PET-OMat-S (machine-learned potential) gives substitutional Nb on the Hf site (14-fold site) in tetragonal Hf5Fe2Au (space group I4/mcm) (1 in 20) an energy of substitution of 0.72 eV.
PBEsol+DMFT predicts that tetragonal MnNiZn4Cd2 (space group P4/mmm) has a largest long-lived d-shell local moment in the paramagnetic state of 2.944 μ_B and a maximum instantaneous local moment of a d shell of 3.164 μ_B.
PBEsol gives hexagonal SrTiSn3 (space group P6_3/mmc) a lowest Γ-point phonon frequency excluding acoustic modes (imaginary reported as negative) of 56.24 1/cm.
PBEsol gives the (101) face of tetragonal BaIr2Sn2 (space group I4/mmm) (12.5 Å film) an E_surf of 1.08 J m⁻².
optB88-vdW gives Ta3CrSe8 (space group P-6m2) (remark: not the ground state) an electronic density of states near the Fermi level (within about 0.4 eV) of 0.664 states/eV per atom, a degree of spin polarisation around EF of 14.49 % and a maximum site-projected spin moment of 2.398 μ_B.
N12-SX predicts that 1T-platinum disulfide has a calculated electronic band gap of 1.51 eV. In experiments on it, the band gap is 0.95 eV.
HSE06 gives Ni6BSi2 (space group P31m) an electronic density of states near the Fermi level (within about 0.4 eV) of 0.296 states/eV per atom.
HSE06 gives substitutional Co on the Cu site in monoclinic Cu2Al2SSe3 (space group C2) (25% Co) a calculated maximum gap around the Fermi energy of 1.642 eV, a calculated energy of the lowest unoccupied state relative to the highest occupied state of 1.642 eV, a M_tot per cell of 2 μ_B and a maximum site-projected spin moment of 1.872 μ_B.